DFT results

1. TeBr2 (tellurium(II) bromide) (#136), fixed TeI2 cell: r2SCAN+D3(BJ) mean electron mass 0.51 electron masses
2. CaHBO3 (P21/c), +2% biaxial strain in the (001) plane: GGA-PBE mean electron mass 0.52 electron masses